DFT results

GGA-PBEsol gives Si diffusion along the coincidence interface of Rh(111) with Ta-terminated WC-type TaN(0001) (matched at 16:13 surface cells, rotated by 13.9°, TaN strained by 1.5% and 1.5%) (remark: the same calculation in r2SCAN missed its lab check; an idealized interface; may depend on the cell's width; metastable, as the host can rebuild around the defect) an excess energy of the Si_Rh–V_Rh defect complex over the most favorable Si state there of 1.30 eV.